iron tetrafluoride (FeF$_{4}$) (R$\bar{3}$, No. 148) was studied in r2SCAN+U, where its formation energy from the elements equals -2.1 eV atom⁻¹.